Calculated properties

cubic Pd₄Al in P2₁3, No. 198, (001)-oriented surface, 6.6 Å film
functional: MS-B86bl
remark: doubtful: it includes the strain energy of another functional's geometry
E_surf: 1.65 J/m²

orthorhombic SrN₆ in Fddd, No. 70, (010)-oriented surface, 8.6 Å film
functional: DFT (LDA)
remark: doubtful: it includes the strain energy of another functional's geometry
E_surf: 0.41 J/m²

trigonal ScCo₂ZnGe₂ in P3̄m1, No. 164, (112̄0)-oriented surface, 7.9 Å film
functional: DFT-HSE06
remark: doubtful: it includes the strain energy of another functional's geometry
E_surf: 1.68 J/m²

hexagonal Ti₂CuAl₃ in P6₃/mmc, No. 194, (101̄0)-oriented surface, 13.3 Å film
functional: DFT-PBEsol
E_surf: 1.88 J/m²